First-principles data

With hybrid DFT (HSE06), we obtain for F on O's site next to Sc on Mg's site in MgO [Fm-3m] (charge +1, spin 1/2, about C2v symmetry, nucleus: Mg with 6 O at 2.10 to 2.13 Å, 2.97 Å from the atom with the most spin, mean of 2 alike) an e²qQ/h for ²⁵Mg of 1.18 MHz, a quadrupole asymmetry parameter of 0.34, a net spin within the atom's Voronoi cell of 0.009 electrons and a d contribution to the site's PAW-sphere spin magnetisation of 0.001 electrons.
Calculations on the Si(Zr)-Si(Zr) associate in monoclinic ZrO2 (charge -1, spin 1/2, about C1 symmetry, nucleus: Zr with 7 O at 2.02 to 2.29 Å, 3.26 Å from the atom with the most spin) with r²SCAN on HSE06 geometries (remark: hardly checked against measurements for such a metal; this charge is never the stable one; much of the isotropic part may be the PAW potential's error; the isotropic part is numerically unsure by about 3 MHz; the orbital term is left out, and may be large; the isotropic part lacks core polarization; in a test radical the isotropic part was over 25% off the all-electron value) yield an isotropic ⁹¹Zr HFCC of 18.7 MHz.
Calculations on W(i) in α-Al2O3 (M_tot = 2 μ_B at q = +2, M_tot = 1 μ_B at q = +1) with HISS (remark: such values missed their lab check) yield a free-to-bound emission linewidth at 0 K (electron capture in charge state +2) of 0.75 eV and a free-to-bound emission linewidth at 0 K (hole capture in charge state +1) of 0.75 eV.
Calculations on CF on the (0001) surface of ruthenium precovered with 5.9 nitrogen atoms per nm² (simulation cell of 1.02 nm² in the surface plane) with optB88-vdW//rev-vdW-DF2 (remark: the same calculation in rev-vdW-DF2 missed its lab check on clean surfaces) yield an energy of formation from CH4(g), HF(g) and H2(g) of 1.61 eV and a weakening of adsorption relative to the clean surface (positive if weaker) of 0.55 eV.
With LAK on r²SCAN geometries, we obtain for an In atom (bonded to 5 O; 3.54 Å from the defect) (the higher in coupling of 2 such) at an O vacancy (charge 0; the missing O was bonded to 3 In and 1 Ga; nearest metals Ga at 1.7 Å, In at 1.9 Å, In at 2.4 Å, In at 2.9 Å and In at 3.5 Å) in amorphous In-Ga-Zn oxide (In:Ga:Zn = 10:1:1) (remark: such values missed their lab check, which had only other elements; a learned potential made the glass) a ¹¹⁵In quadrupolar coupling constant C_Q of -148 MHz.
With optB86b-vdW on r²SCAN geometries, we obtain for Os(C) in C1 Nb1 [Fm-3m, no. 225] (chemical-potential range limited by precipitation of the pure elements or by vacancies forming spontaneously, without other compounds as competing phases) (remark: not checked against measurements) a solution energy of Os under Nb-rich conditions, relative to bulk Os of 5.95 eV and a solution energy of Os under C-rich conditions, relative to bulk Os of 6.08 eV.
With ωB97M-V/C-PCM//B3LYP-D4 with no outer waters, we obtain for the reaction [Zn(H2O)6]²⁺ + C5H10NO2S⁻ ⇌ [Zn(C5H10NO2S)(H2O)3]⁺ + 3 H2O in aqueous solution (ligand, in any protonation state: L-methioninate) (remark: the same calculation in ωB97M-V/SMD missed its lab check) a log10 of the complex formation constant at 25 °C of 17.3.
With ωB97M-V/C-PCM//B3LYP-D4, we obtain for the aqueous oxidation of the Si-P bond of Si(OH)3-PH2 (a cluster model of phosphorus-doped silicon) by HO2⁻ (3 further explicit waters, etchant at 1 mol/L, an alternative to the lowest path found, multistep oxidation) (remark: this method missed its lab check) a Gibbs free energy barrier at 25 °C (largest rise from the reactants or any preceding minimum) of 55.6 kJ mol⁻¹.
Calculations on the reaction MoO2Cl2* → MoO2Cl* + Cl* on Mo(321) precovered with 16.2 B per nm² (1.11 nm² cell) with optB88-vdW//rev-vdW-DF2 (remark: the same calculation in rev-vdW-DF2 missed its lab check on clean surfaces' barriers; it may split as it lands; the barrier may be far too high, as the path may not begin at the reactant's lowest pose; the search may have missed a lower arrangement of the layer) yield a reaction barrier measured from the adsorbed reactant of 0.64 eV.
Calculations on C on Si's site near the interface of pseudomorphic Si0.75Ge0.25 on Si(001) (3.4 angstroms inside the silicon from interface 1) with HISS (remark: one site in one model; shallow levels aren't counted) yield a stable charge state across the Si0.75Ge0.25 band gap of 0.00 e.
Calculations on the band of the Si-N stretch of NH2 bonded to Si (mixed with the motion of the slab's own bonds; 7 modes per cell) at the reacting site before the step N-H* + HfI4 → N-HfI3* + HI on β-Si3N4(0001) with 6.0 NH2 and 6.0 NH per nm² (1.5 nm² cell) with rev-vdW-DF2 (remark: not checked against measurements) yield an out-of-plane IR intensity per cell of 140 km/mol.
Calculations on the Y(Hf)-C(O) associate in m-HfO2 (lowest-energy configuration for each charge state) with DFT (r2SCAN) (remark: the supercell may bias an open shell's anisotropy; not checked against measurements) yield a formation energy sensitivity to equibiaxial tensile strain in the (001) plane for the defect with charge 0, ∂E_form/∂ε of -251 meV/% and a ∂E_form/∂ε for [100] uniaxial loading with free lateral relaxation, tensile strain positive, charge 0 of -117 meV/%.
Calculations on the gas-phase ligand-exchange reaction Ta(CH3O)5 + SiH2Cl2 → Ta(CH3O)4Cl + SiH2ClOCH3 with ωB97X-D3(BJ) yield an entropy of reaction at 298 K and 1 bar of 3.2 J/(mol K) and a change in zero-point energy on reaction of 3.1 kJ mol⁻¹.
Calculations on Au on Si's site next to interstitial Si in diamond cubic Si [Fd-3m] (net spin 1 μB at charge 0 and 0 μB at charge -1, in a metastable form at charge -1) with DD-r²SCAN (remark: it has rearranged away from the named sites; one charge is never the lowest (negative U)) yield an acceptor ionization energy (0/-) of 1.07 eV and an acceptor level (0/-) below E_c of 0.08 eV.
With HSE06-D3(BJ)//r²SCAN+rVV10, we obtain for the reaction Hf* + 4 F* + 3 HNMe2(g) → Hf vacancy + HfF(NMe2)3(g) + 3 HF(g) at a top Hf atom (originally bonded to 6 F) on HfF4 in the amorphous phase (lateral cell area of 1.39 nm²) (remark: r2SCAN+rVV10 missed its lab check on which materials etch; one site of one small amorphous model) an overall reaction energy per removed atom of 5.99 eV.
Calculations on a single Nb atom adsorbed at an A-type, square-microfaceted step of Ni(111) with transition-state theory on r²SCAN+rVV10 with RPBE's prefactor (remark: this method missed its lab check on barriers; the adatom is metastable, as it's lower once it enters or rearranges the surface; the prefactor is assumed, and may be tenfold off; only a scale, as the barrier is under 3 kT) yield a per-path rate constant for interlayer exchange down the step at 25 °C of 1.1e+12 s⁻¹, a per-path rate constant for interlayer exchange down the step at 100 °C of 1.4e+12 s⁻¹, a per-path rate constant for interlayer exchange down the step at 250 °C of 1.7e+12 s⁻¹ and a per-path rate constant for interlayer exchange down the step at 400 °C of 2e+12 s⁻¹.